| Crystal | Symmetry | System | Theory | Remark | Result |
|---|---|---|---|---|---|
| Al3 Hf1 | I4/mmm | free-standing 0.47 nm diameter [100] nanowire, D0₂₂ structure, 4 atoms per repeat, Al3Hf, 300 K, current along the wire axis | r²SCAN | not checked against measurements; magnetic here, unlike the bulk, perhaps spuriously; functionals differ widely on its moments; another spin state competes | ballistic quantum conductance at ΔEF = -0.2 eV 2.52 G₀; ballistic quantum conductance at ΔEF = -0.1 eV 1.17 G₀; ballistic quantum conductance at ΔEF = +0.1 eV 1.22 G₀; ballistic quantum conductance at ΔEF = +0.2 eV 1.46 G₀ |
| In2O3 with an amorphous structure | - | O atom (neighbours In at 2.10 Å (which has 5 O), In at 2.15 Å (5 O), In at 2.17 Å (6 O), In at 2.18 Å (6 O)), pristine, quenched model 6, 1 eV broadening, energies calibrated against the measured ZnO peak | LAK with a full core hole on r2SCAN geometries | such values missed their lab check; a learned potential made the glass | E_onset (O K-edge, σ = 0.25 Mb) 531.81 eV; spectral centroid Ec of the oxygen K-edge absorption in the range 528 to 548 eV 538.61 eV; photon energy of the 1st of 4 absorption maxima at the oxygen K edge 533.3 eV; energy position of oxygen K-edge XANES peak 2 of 4 538.7 eV; O K-edge absorption peak energy (3rd of 4 peaks) 540.9 eV; energy of the 4th of 4 peaks in the oxygen K-edge X-ray absorption spectrum 546.3 eV |
| interstitial O near the interface of amorphous Al2O3 on amorphous In3GaZn2O8 | - | 6.2 Å into the amorphous In3GaZn2O8 from interface 2, bonded to 1 In + 2 O at charge +2, bonded to 2 In + 1 Zn at charge -2 | r²SCAN | one site in one model; one charge is only metastable; the glass itself may hold the carrier; not converged with the cell's size; the same calculation in HSE06 missed its lab check | +2/+1 CTL referenced to the VBM of amorphous In3GaZn2O8 -0.04 eV |
| Ga2O3 with an amorphous structure | - | Ga atom (neighbours O at 1.84, 1.89, 1.94, 2.00 and 2.05 Å; nearest metal Ga at 3.04 Å; 2.52 Å from the defect) at interstitial H (charge +1; as a hydroxyl; nearest metals Ga at 2.4 Å, Ga at 2.5 Å, Ga at 3.0 Å, Ga at 3.1 Å and Ga at 3.2 Å) | LAK on r2SCAN geometries | such values missed their lab check; a learned potential made the glass | gallium-71 quadrupolar coupling C_Q -12.0 MHz; ηQ 0.78 |
| a single Mo adatom on monolayer 1T-SnS2 | - | - | HSE06//r2SCAN+rVV10 | the same calculation in r2SCAN+rVV10 missed its lab check on barriers; assumes that the spin changes freely along the path | lowest-barrier direction's hop activation energy 1.455 eV |
| a-SiO2 surface at a coverage of 4.1 OH/nm² | - | band of the O-H stretch of hydrogen-bonded OH bonded to Si (the lower in wavenumber of 2 such; one mode per cell) at the reacting site before the step (O)2Hf(NEtMe)2* + H2O → (O)2Hf(NEtMe)(OH)* + HNEtMe (earlier: Hf(NEtMe)4 binds at O-H and loses NEtMe as HNEtMe, then the grafted group loses NEtMe as HNEtMe to another O-H), cell area 1.5 nm² | r2SCAN+rVV10 | not checked against measurements; one small patch, and a learned potential made the glass | infrared band strength per cell for out-of-plane polarisation 0.5 km/mol |
| overall reaction TiI4 (g) + 2SiCl4 (g) + 6H2 (g) → TiSi2 (s) + 8HCl (g) + 4HI (g) | - | - | r2SCAN+rVV10//rev-vdW-DF2 | this method missed its lab check, putting depositions too far uphill | ΔE_rxn (electronic) 9.38 eV; Gibbs free energy change at 200 °C for gaseous reactants and products each at 1 bar 6.98 eV; Gibbs free energy change at 300 °C for gaseous reactants and products each at 1 bar 6.51 eV; Gibbs free energy change at 400 °C for gaseous reactants and products each at 1 bar 6.03 eV |
| Mn substituting for Sc at the coincidence interface of Al3Sc(111) with N-terminated TiN(111) | - | one solute atom per 0.87 nm², matched at 1:4 surface cells, rotated by 0°, TiN strained by -3.4% and -3.4% | GGA-PBEsol | not checked against measurements; an idealized interface, with no sites tried inside the TiN | segregation energy at the most stable site, relative to a substitutional site in bulk Al3Sc (negative = favorable segregation) -0.25 eV |